{"compound": "triclinic Zn₄MgTe₂Se₃", "space_group": "P1, #1", "method": "r²SCAN", "enthalpy of formation [eV per atom]": -0.82}